Calculated properties

Compound & Case & Method & Remark & S (q = +1, from the q = 0 geometry) \\
\hline
low quartz (silica) & Zr substituting for Si paired with Zr substituting for Si, N↑ − N↓ equivalent to 1 μB at q = +1 and 0 μB at q = 0 & HISS & it has rearranged away from the named sites; the pair isn't bound at some charges; one vibration describes it poorly; from an extrapolated curve; such values missed their lab check & 92 \\